[binary-encounter-Bethe (BEB) theory on G0W0 levels//ωB97X-D3(BJ)] gaseous GaCl2(NSi2H6), name: dichloro(disilylamido)gallium (remark: this method missed its lab check): maximum total ionisation cross section by electron impact = 19.4 Å²
[binary-encounter-Bethe (BEB) theory on Hartree-Fock orbitals with an ωB97M-V threshold] gaseous GaCl3(AsH3), name: (arsine)trichlorogallium (remark: this method missed its lab check): maximum total ionisation cross section by electron impact = 16.3 Å²
[binary-encounter-Bethe (BEB) theory on G0W0 levels//ωB97X-D3(BJ)] gaseous GeMe, name: methylgermanium (remark: this method missed its lab check): maximum total ionisation cross section by electron impact = 7.86 Å²
[binary-encounter-Bethe (BEB) theory on Hartree-Fock orbitals with an ωB97M-V threshold] gaseous BS, name: boron monosulfide (remark: this method missed its lab check): maximum total ionisation cross section by electron impact = 5.46 Å²
[binary-encounter-Bethe (BEB) theory on G0W0 levels//ωB97X-D3(BJ)] gaseous CoMe(CO)3, name: tricarbonyl(methyl)cobalt (remark: not checked against measurements; a ground state's spin is unsure): maximum total ionisation cross section by electron impact = 16.5 Å², E(σ_max) for electron-impact ionization = 94 eV
[binary-encounter-Bethe (BEB) theory on Hartree-Fock orbitals with an ωB97M-V threshold] gaseous SnCl3(OPh), name: trichloro(phenoxo)tin (remark: this method missed its lab check): maximum total ionisation cross section by electron impact = 24.7 Å²
[binary-encounter-Bethe (BEB) theory on G0W0 levels//ωB97X-D3(BJ)] gaseous GeCl2(NEt2), name: dichloro(diethylamido)germanium (remark: this method missed its lab check): maximum total ionisation cross section by electron impact = 24.4 Å²
[binary-encounter-Bethe (BEB) theory on Hartree-Fock orbitals with an ωB97M-V threshold] gaseous BH2Et, name: ethylborane (remark: this method missed its lab check): maximum total ionisation cross section by electron impact = 8.23 Å²
[binary-encounter-Bethe (BEB) theory on G0W0 levels//ωB97X-D3(BJ)] gaseous ZnMe(NMe2), name: (dimethylamido)(methyl)zinc (remark: this method missed its lab check): maximum total ionisation cross section by electron impact = 14.9 Å²
[binary-encounter-Bethe (BEB) theory on G0W0 levels//ωB97X-D3(BJ)] gaseous Sn(CH2tBu)Cl3, name: trichloro(neopentyl)tin (remark: this method missed its lab check): maximum total ionisation cross section by electron impact = 27.8 Å²
[binary-encounter-Bethe (BEB) theory on G0W0 levels//ωB97X-D3(BJ)] gaseous Y(OH), name: hydroxoyttrium (remark: not checked against measurements): maximum total ionisation cross section by electron impact = 8.68 Å², E(σ_max) for electron-impact ionization = 50 eV
[binary-encounter-Bethe (BEB) theory on G0W0 levels//ωB97X-D3(BJ)] gaseous Sn(nBu)Cl2, name: butyldichlorotin (remark: this method missed its lab check): maximum total ionisation cross section by electron impact = 22.9 Å²
[binary-encounter-Bethe (BEB) theory on G0W0 levels//ωB97X-D3(BJ)] gaseous RuF6, name: ruthenium hexafluoride (remark: not checked against measurements): maximum total ionisation cross section by electron impact = 11.4 Å², E(σ_max) for electron-impact ionization = 118 eV
[binary-encounter-Bethe (BEB) theory on G0W0 levels//ωB97X-D3(BJ)] gaseous Ti(NMe2)3(SMe), name: tris(dimethylamido)(methanethiolato)titanium (remark: not checked against measurements): maximum total ionisation cross section by electron impact = 38.5 Å², E(σ_max) for electron-impact ionization = 70 eV
[binary-encounter-Bethe (BEB) theory on G0W0 levels//ωB97X-D3(BJ)] gaseous SMe, name: methanethiyl radical (remark: this method missed its lab check): maximum total ionisation cross section by electron impact = 7.13 Å²
[binary-encounter-Bethe (BEB) theory on G0W0 levels//ωB97X-D3(BJ)] gaseous IrCl(CO)2, name: dicarbonylchloroiridium (remark: not checked against measurements): maximum total ionisation cross section by electron impact = 15.2 Å², E(σ_max) for electron-impact ionization = 80 eV
[binary-encounter-Bethe (BEB) theory on G0W0 levels//ωB97X-D3(BJ)] gaseous In(CF3)2, name: bis(trifluoromethyl)indium (remark: this method missed its lab check): maximum total ionisation cross section by electron impact = 14.3 Å²
[binary-encounter-Bethe (BEB) theory on Hartree-Fock orbitals with an ωB97M-V threshold] gaseous In(NH2)3, name: triamidoindium (remark: this method missed its lab check): maximum total ionisation cross section by electron impact = 12.0 Å²
[binary-encounter-Bethe (BEB) theory on G0W0 levels//ωB97X-D3(BJ)] gaseous C2H4, name: ethylene (remark: this method missed its lab check): maximum total ionisation cross section by electron impact = 5.51 Å²
[binary-encounter-Bethe (BEB) theory on G0W0 levels//ωB97X-D3(BJ)] gaseous RuCpMe(CO)2, name: dicarbonyl(cyclopentadienyl)(methyl)ruthenium (remark: not checked against measurements): maximum total ionisation cross section by electron impact = 27.4 Å², E(σ_max) for electron-impact ionization = 78 eV
[binary-encounter-Bethe (BEB) theory on G0W0 levels//ωB97X-D3(BJ)] gaseous ZnCl2(py), name: dichloro(pyridine)zinc (remark: this method missed its lab check): maximum total ionisation cross section by electron impact = 21.9 Å²
[binary-encounter-Bethe (BEB) theory on Hartree-Fock orbitals with an ωB97M-V threshold] gaseous InH2Cl, name: chlorodihydridoindium (remark: this method missed its lab check): maximum total ionisation cross section by electron impact = 8.01 Å²
[binary-encounter-Bethe (BEB) theory on Hartree-Fock orbitals with an ωB97M-V threshold] gaseous GeMe(vinyl), name: methyl(vinyl)germanium (remark: this method missed its lab check): maximum total ionisation cross section by electron impact = 11.8 Å²
[binary-encounter-Bethe (BEB) theory on G0W0 levels//ωB97X-D3(BJ)] gaseous Se(SiH3)2, name: bis(silyl)selenium (remark: this method missed its lab check): maximum total ionisation cross section by electron impact = 13.8 Å²